Simulation summary

DFT-r2SCAN predicts that MgCdSi2As4 (I-4) (-2.4% uniaxial strain along [110]) has a calculated band gap of 1.66 eV.
DFT-r2SCAN predicts that ZrV3 (Fm-3m, cubic) has a density of 6.572 g/cm³, a mean distance to the nearest neighbour of 2.716 Å, a lattice constant a of 6.271 Å and a mean distance from the Zr site to its 8 nearest neighbours of 2.716 Å.
DFT-HSE06 predicts that Ni6HfAl (P-6m2, hexagonal) has a volume of 11.9 Å³ per atom.
DFT-HSE06 gives Cu3YAl2O6 (C2/m, monoclinic) a density of 5.141 g/cm³, a mean distance to the nearest neighbour of 1.897 Å, a lattice constant a of 5.308 Å, a lattice constant b of 9.203 Å, a lattice constant c of 5.946 Å and a β of the conventional cell of 107.2 °.
DFT-HSE06 predicts that CsKAuAs (Ama2, orthorhombic) has a density of 5.354 g/cm³, a mean distance to the nearest neighbour of 3.025 Å, a lattice constant a of 6.674 Å, a lattice constant b of 7.772 Å, a lattice constant c of 10.62 Å and a mean distance from the Cs site to its 15 nearest neighbours of 3.914 Å.
GFN1-xTB (tight binding) predicts that In5GaP5As (P3m1) (+1% biaxial strain in the (11-20) plane) (remark: without LO-TO splitting) has a highest zone-center phonon of 354 cm⁻¹.
DFT-r2SCAN gives Cs2BeO2 (I4/mmm, tetragonal) a formation energy of -1.91 eV per atom.
DFT-PBEsol predicts that In2MnMgF6 (Fm-3m) has a magnetic moment of 0.50 μB per atom.
DFT-r2SCAN gives AgCuAl2Se4 (I-4, tetragonal) (remark: without LO-TO splitting) a highest zone-center phonon of 367 cm⁻¹.
r2SCANh predicts that ScCd3AlO6 (R3m, rhombohedral) has a calculated smallest direct gap of 1.992 eV.
mBJ predicts that 2H-silver aluminium oxide (+3.38% shear strain between [11-20] and [0001]) has a calculated smallest direct gap of 3.666 eV.
HISS predicts that TiO2 (titanium(IV) oxide) (Pna2_1, orthorhombic) (+1% uniaxial strain along [010]) has a calculated smallest direct gap of 5.753 eV. Experiment gives unstrained TiO2 (anatase, I41/amd) a smallest direct gap of 3.5 eV.
DFT-HSE06 predicts that CsNaSe (P-6m2, hexagonal) (on the lattice of CsNaS) has a calculated smallest direct gap of 2.803 eV.
DFT-PBEsol gives Cr2Ni5Pt (I4/mmm, tetragonal) (remark: doubtful) a spin polarisation near the Fermi level of 60.91 % and an energy of mixing from CrPt3 and CrNi3 in the Pm-3m structure of -4.055 meV/atom.
PET-OMAD-S (machine-learned potential) gives Li4CdN2 (R-3m, rhombohedral) a bulk modulus of 67 GPa.
DFT (LDA) gives MgLuPt2Al2 (P-3m1, trigonal) a calculated band gap of 0.00 eV.
DFT-r2SCAN gives InScGaY2N5 (Cm) a formation energy of -1.11 eV per atom.
DFT-r2SCAN predicts that Cu2Ag5 (C2/m, monoclinic) has a formation energy of 0.09 eV per atom.
DFT (LDA) predicts that RbK2LaBr6 (R3) (-0.5% biaxial strain in the (0001) plane) has a volume of 37.3 Å³ per atom.
SevenNet-0 (machine-learned potential) predicts that Li2Ga2S3Se (C2, monoclinic) has a shear modulus (Hill average) of 18.02 GPa, a Young's modulus (Hill average) of 46.38 GPa, a Poisson's ratio (Hill average) of 0.287, a longitudinal speed of sound in a polycrystal of 4.346 km/s, a transverse speed of sound in a polycrystal of 2.377 km/s and an elastic Debye temperature of 284.4 K.
r2SCAN+rVV10 gives NbS2 (niobium(IV) sulfide) (R-3m, rhombohedral) (at 1.5 GPa) a volume of 19.5 Å³ per atom.
DFT-HSE06 predicts that ZnTl2 (I4/mcm, tetragonal) has a calculated band gap of 0.00 eV.
DFT (LDA) predicts that SrNiSiN (P4/nmm, tetragonal) (on the lattice of SrNiGeN) (remark: doubtful) has a density of states within about 0.2 eV of the Fermi level of 0.331 states/eV per atom.
PET-MAD-S 1.6 (machine-learned potential) gives Ba2YAg5S6 (C2/m, monoclinic) a volume of 23.4 Å³ per atom.
PET-OMat-S (machine-learned potential) gives Zr4C2SbP (P-6m2) a bulk modulus of 147 GPa.
DFT-PBEsol gives ZnCd3Al4As4O4 (P1) a volume of 18.0 Å³ per atom.
HSE06+D3 predicts that F (R-3m) has a lowest optical phonon at the zone centre (negative if imaginary) of 37.88 cm⁻¹.
MACE-MPA-0 (machine-learned potential) gives NaAgN2O6 (R-3) a bulk modulus of 27 GPa.
PET-OMat-S (machine-learned potential) gives In2AlAs2Bi (Imm2, orthorhombic) (remark: without LO-TO splitting) a highest zone-center phonon of 299 cm⁻¹.
DFT (LDA) gives Li3CuCl4 (R3m, rhombohedral) a volume of 18.8 Å³ per atom.
TPSS gives HfRu4VN6 (P3m1) (remark: doubtful: it includes the strain energy of another functional's geometry) a formation energy of -0.03 eV per atom.
DFT-PBEsol gives Ga3AlN3As (Pm, monoclinic) a density of 5.430 g/cm³, a mean distance to the nearest neighbour of 2.006 Å, a lattice constant a of 5.482 Å, a lattice constant b of 3.337 Å, a lattice constant c of 5.903 Å and a β of the conventional cell of 90.62 °.